| Crystal | Case | Method | Remark | Result |
|---|---|---|---|---|
| homogeneous gas reaction Nb(CH3)3Cl2 + H → Nb(CH2)(CH3)2Cl2 + H2 (abstraction by H) | - | ωB97X-D3(BJ) | - | first reactant's reacting C–H bond length 1.10 Å; Mayer bond order (MBO) of the reactive C–H bond in the first reactant 0.92; atomic charge of Nb in the first reactant from Hirshfeld population analysis 0.79 e; Hirshfeld (stockholder) charge on the carbon atom at the site of reaction in the first reactant -0.28 e |
| transition state of the gas-phase abstraction Sc(MeCp)3 + CH3 → Sc(cyclo[C(CH2)CHCHCHCH])(MeCp)2 + CH4 | doublet pathway | ωB97X-D3(BJ) | - | bond-breaking C···H distance 1.29 Å; bond order (Mayer) of the C–H bond undergoing cleavage 0.57; incipient C–H bond distance 1.42 Å; C–H Mayer bond order (forming bond) 0.47 |
| reactant complex of the gas-phase abstraction Cu(hfac)(vtms) + CH3 → Cu(Si(CH2)(CH3)2(CHCH2))(hfac) + CH4 | doublet; hfac: hexafluoroacetylacetonate, vtms: vinyltrimethylsilane, SiC5H12 | ωB97X-D3(BJ) | - | d(C–H) for the bond broken by the reaction 1.10 Å; Mayer bond order of the C–H bond broken in the reaction 0.92; r(C–H) for the bond made in the reaction 3.51 Å; bond order (Mayer) of the C–H bond formed on going from reactants to products 0.00 |
| pre-abstraction complex for Al(C2H5)3 + F → Al(C2H4)(C2H5)2 + HF (gas phase) | spin doublet | ωB97X-D3(BJ) | - | d(C–H) for the bond broken by the reaction 1.10 Å; Mayer bond order of the C–H bond broken in the reaction 0.96; r(F–H) for the bond made in the reaction 2.88 Å; bond order (Mayer) of the F–H bond formed on going from reactants to products 0.00 |
| transition state of the gas-phase abstraction Ni(tmeda)Cl2 + NH2 → Ni(CH3N(CH2)CH2CH2N(CH3)CH3)Cl2 + NH3 | doublet path; tmeda: tetramethylethylenediamine | ωB97X-V | spin-contaminated | bond-breaking C···H distance 1.23 Å; bond order (Mayer) of the C–H bond undergoing cleavage 0.71; incipient N–H bond distance 1.50 Å; N–H Mayer bond order (forming bond) 0.30 |
| the gas-phase abstraction Al(N(CH3)2)3 + O → Al(CH3NCH2)(N(CH3)2)2 + OH | - | ωB97X-D3(BJ) | - | first reactant's reacting C–H bond length 1.11 Å; Mayer bond order (MBO) of the reactive C–H bond in the first reactant 0.95; atomic charge of Al in the first reactant from Hirshfeld population analysis 0.58 e; Hirshfeld (stockholder) charge on the carbon atom at the site of reaction in the first reactant -0.07 e |
| reactant complex of the gas-phase abstraction Rh(EtCp)(CO)2 + H → Rh(cyclo[C(CH2CH2)CHCHCHCH])(CO)2 + H2 | spin doublet | ωB97X-D3(BJ) | - | d(C–H) for the bond broken by the reaction 1.10 Å; Mayer bond order of the C–H bond broken in the reaction 0.97; H–H distance (bond formed in the reaction) 2.78 Å; H–H Mayer bond order (bond formed in the reaction) 0.00 |
| Nb(CH3O)4(HCHO) + H2O abstraction channel of the gas-phase Nb(CH3O)5 + OH reaction | - | ωB97X-D3(BJ) | - | first reactant's reacting C–H bond length 1.10 Å; Mayer bond order (MBO) of the reactive C–H bond in the first reactant 0.96; atomic charge of Nb in the first reactant from Hirshfeld population analysis 1.00 e; Hirshfeld (stockholder) charge on the carbon atom at the site of reaction in the first reactant -0.03 e |
| transition state of the gas-phase abstraction Cu(Me-amd) + NH2 → Cu(CH3NC(CH3)NCH2) + NH3 | doublet path; Me-amd: N,N'-dimethylacetamidinate | ωB97X-D3(BJ) | - | bond-breaking C···H distance 1.26 Å; bond order (Mayer) of the C–H bond undergoing cleavage 0.64; incipient N–H bond distance 1.59 Å; N–H Mayer bond order (forming bond) 0.29 |
| the gas-phase oxidative addition Ru(CH2CHCH2)2 + CH4 → RuH(CH2CHCH2)2(CH3) | - | ωB97X-D3(BJ) | a species has a lower, rearranged form | C···H separation in the product after cleavage of this bond 2.47 Å; product Mayer bond order for the broken carbon–hydrogen bond 0.02; d(Ru–C) of the new bond in the product 2.05 Å; Ru–C Mayer bond order in the product (new bond) 1.05; d(Ru–H) of the new bond in the product 1.59 Å; Ru–H Mayer bond order in the product (new bond) 0.72 |
| transition state of the gas-phase abstraction Rh(EtCp)(chd) + CH3 → Rh(cyclo[C(CH2CH2)CHCHCHCH])(chd) + CH4 | doublet path; chd: 1,3-cyclohexadiene | ωB97X-D3(BJ) | - | bond-breaking C···H distance 1.33 Å; bond order (Mayer) of the C–H bond undergoing cleavage 0.53; incipient C–H bond distance 1.37 Å; C–H Mayer bond order (forming bond) 0.53 |
| reactant complex of the gas-phase abstraction Cu(P(CH3)3)Cp + O → Cu(P(CH2)(CH3)2)Cp + OH | spin multiplicity 3 | ωB97X-D3(BJ) | - | d(C–H) for the bond broken by the reaction 1.10 Å; Mayer bond order of the C–H bond broken in the reaction 0.93; r(O–H) for the bond made in the reaction 2.71 Å; bond order (Mayer) of the O–H bond formed on going from reactants to products 0.00 |
| abstraction reaction Co(TMEDA)Cl2 + NH2 -> Co(CH3N(CH3)CH2CHN(CH3)CH3)Cl2 + NH3 (gas phase) | tmeda: tetramethylethylenediamine | ωB97X-D3(BJ) | - | first reactant's reacting C–H bond length 1.11 Å; Mayer bond order (MBO) of the reactive C–H bond in the first reactant 0.93; atomic charge of Co in the first reactant from Hirshfeld population analysis 0.26 e; Hirshfeld (stockholder) charge on the carbon atom at the site of reaction in the first reactant -0.02 e |
| homogeneous gas reaction Al(C2H5)3 + Br → Al(C2H4)(C2H5)2 + HBr (abstraction by Br) | - | ωB97X-D3(BJ) | - | first reactant's reacting C–H bond length 1.10 Å; Mayer bond order (MBO) of the reactive C–H bond in the first reactant 0.96; atomic charge of Al in the first reactant from Hirshfeld population analysis 0.57 e; Hirshfeld (stockholder) charge on the carbon atom at the site of reaction in the first reactant -0.12 e |
| the gas-phase abstraction Al(C2H5)3 + Br → Al(CH3CH)(C2H5)2 + HBr | - | ωB97X-D3(BJ) | - | first reactant's reacting C–H bond length 1.11 Å; Mayer bond order (MBO) of the reactive C–H bond in the first reactant 0.90; atomic charge of Al in the first reactant from Hirshfeld population analysis 0.57 e; Hirshfeld (stockholder) charge on the carbon atom at the site of reaction in the first reactant -0.26 e |
| gas-phase abstraction Mo(PhMe)2 + OH → Mo(cyclo[C(CH2)CHCHCHCHCH])(PhMe) + H2O | - | ωB97X-D3(BJ) | - | first reactant's reacting C–H bond length 1.10 Å; Mayer bond order (MBO) of the reactive C–H bond in the first reactant 0.96; atomic charge of Mo in the first reactant from Hirshfeld population analysis 0.24 e; Hirshfeld (stockholder) charge on the carbon atom at the site of reaction in the first reactant -0.11 e |